## reactant complex of the gas-phase abstraction Rh(MeCp)(chd) + CH3 → Rh(cyclo[C(CH2)CHCHCHCH])(chd) + CH4, doublet; chd: 1,3-cyclohexadiene
ωB97X-D3(BJ) results
C–H distance (bond broken in the reaction): 1.10 Å
Mayer bond order (MBO) of the C–H bond cleaved during the reaction: 0.95
r_C–H (bond formed during the reaction): 2.93 Å
carbon-hydrogen bond order from Mayer analysis for the bond that the reaction forms: 0.00

## the reactant complex of the gas-phase abstraction Zn(CH3)2 + O → Zn(CH2)(CH3) + OH, triplet
ωB97X-D3(BJ) results
remark: a structure keeps a stray imaginary mode
C–H distance (bond broken in the reaction): 1.09 Å
Mayer bond order (MBO) of the C–H bond cleaved during the reaction: 0.97
r_O–H (bond formed during the reaction): 2.85 Å
oxygen-hydrogen bond order from Mayer analysis for the bond that the reaction forms: 0.00

## product complex of the gas-phase abstraction Rh(MeCp)(chd) + O → Rh(cyclo[CH2CHCHCHCHCH])(MeCp) + OH, triplet; chd: 1,3-cyclohexadiene
ωB97X-D3(BJ) results
C–H distance (bond broken in the reaction): 3.69 Å
Mayer bond order (MBO) of the C–H bond cleaved during the reaction: 0.00
r_O–H (bond formed during the reaction): 0.96 Å
oxygen-hydrogen bond order from Mayer analysis for the bond that the reaction forms: 0.96

## reactant complex of the gas-phase abstraction Ni(tmeda)Cl2 + O → Ni(CH3N(CH3)CH2CHN(CH3)CH3)Cl2 + OH, triplet; tmeda: tetramethylethylenediamine
ωB97X-D3(BJ) results
C–H distance (bond broken in the reaction): 1.10 Å
Mayer bond order (MBO) of the C–H bond cleaved during the reaction: 0.92
r_O–H (bond formed during the reaction): 3.40 Å
oxygen-hydrogen bond order from Mayer analysis for the bond that the reaction forms: 0.00

## reactant complex of the gas-phase abstraction Ti(CH3CH(CH3)O)4 + CH3 → Ti(CH3CH(CH2)O)(CH3CH(CH3)O)3 + CH4, doublet
ωB97X-D3(BJ) results
C–H distance (bond broken in the reaction): 1.10 Å
Mayer bond order (MBO) of the C–H bond cleaved during the reaction: 0.96
r_C–H (bond formed during the reaction): 2.85 Å
carbon-hydrogen bond order from Mayer analysis for the bond that the reaction forms: 0.00